θ-tantalum mononitride was studied in BEEF-vdW, where its DOS near E<sub>F</sub> (about ±0.4 eV) equals 0.054 states/eV per atom.

MgTi2Pt2 (P4/mbm) was studied in EAM (force field) (remark: doubtful: it relaxed to a cell whose proportions differ from the given one's by over 8%), where its c<sub>44</sub> equals 36.88 GPa, its VRH Poisson's ratio equals 0.370, its longitudinal acoustic velocity (polycrystalline average) equals 4.180 km/s, its polycrystalline shear wave velocity equals 1.899 km/s and its θ<sub>D</sub> from elastic constants equals 244.2 K.